First-principles data

Crystal; Space group; System; Method; Remark; Result
Ca4PSe2Cl; I4/mmm; -; MACE-MPA-0 (machine-learned potential); without LO-TO splitting; top zone-centre optical mode 237 1/cm
InGaAl3Sb5; Cm; -0.8% biaxial strain in the (001) plane; r2SCAN; -; "unit-cell edge length a 22.75 Å; unit-cell parameter b 4.382 Å; c-axis lattice parameter 6.289 Å; ρ 4.811 g/cm^3; mean nearest-neighbor separation 2.675 Å; shortest bond length from In to its first coordination sphere 2.792 Å"
InB3NP3; Pm; at 3 GPa; HSE06; -; density of states N(E) averaged over approximately EF ± 0.2 eV 0.130 states/eV per atom
MgGaAlSe3Te; P1; -; PBEsol; -; "directional harmonic mean hole mass ⟨1/mh*⟩⁻¹ 0.398 m_0; polycrystalline shear modulus in the Voigt-Reuss-Hill approximation 17.46 GPa; Hill-averaged Young's modulus 44.62 GPa; Poisson's ratio (Voigt–Reuss–Hill average) 0.278; polycrystalline P-wave velocity 3.628 km s⁻¹"
Fe5RhCu2; I4/mmm; -; PBEsol; -; magnetic moment per atom 1.70 μ_B/atom
Ag4Si3; I4mm; -; BEEF-vdW; -; density of states N(E) averaged over approximately EF ± 0.2 eV 0.363 states/eV per atom
CaCrCoC2; I-4m2; -; LDA; -; formation energy per atom -0.15 eV/atom
MnTiVTe4; Cm; -; LDA; not the ground state; "density of states N(E) averaged over approximately EF ± 0.2 eV 0.944 states/eV per atom; spin polarization near the Fermi level 27.72 %; max. atomic spin moment ms 3.074 μ_B"
SnGe5SeTe5; Cm; +3% uniaxial strain along [001], other dimensions held; r2SCAN; -; calculated E_gap 0.46 eV
zinc-blende beryllium telluride; -; +6.75% shear strain between [110] and [001]; GFN1-xTB (tight binding); -; "E(ε) − E(0) 22.74 meV atom⁻¹; shear stress 5.059 GPa"
In4Ga2AlP7; R3m; -0.5% uniaxial strain along [1-100]; PBEsol; -; "directional harmonic mean hole mass ⟨1/mh*⟩⁻¹ 0.188 m_0; E(ε) − E(0) 0.195 meV atom⁻¹; σ (uniaxial, tension positive) -0.502 GPa"
In5N2Sb3; Imm2; -; r2SCAN; -; "ρ 6.816 g/cm^3; mean nearest-neighbor separation 2.488 Å; unit-cell edge length a 3.328 Å; unit-cell parameter b 24.43 Å; c-axis lattice parameter 5.798 Å; mean bond length between the Sb site and its 4 nearest neighbours 3.073 Å"
Ti5WCo4; P4/mmm; -; r²SCAN-L; doubtful: it includes the strain energy of another functional's geometry; formation energy per atom -0.27 eV/atom
VMnCoPt; Pmmm; -; LDA; -; lowest optical phonon frequency at Γ (imaginary shown as negative) 133.7 1/cm
Pb4MgS2Se3; R-3m; -; PBE0; -; volume per atom 26.5 Å3/atom
Pt7Cu; Fm-3m; +3% biaxial strain in the (001) plane; N12-SX; -; calculated E_gap 0.00 eV